DFT results

Formula & Symmetry & Theory & Result \\
\hline
monoclinic Ba1 Bi4 O8 Sr1 & Cm & MACE-MPA-0+D3(BJ) (machine-learned potential) & atomic volume 19.1 Å3/atom \\
rhombohedral Ca1 O3 Sb1 & R$\bar{3}$ & Hartree-Fock & threshold energy for strong absorption (10 per micrometer) 9.619 eV; reflectance (589 nm) 7.336 %; refractive index at 589 nm 1.743; imaginary part of the refractive index at 589 nm 0.000; refractive index at 193 nm 1.879; imaginary part of the refractive index at 193 nm 0.000 \\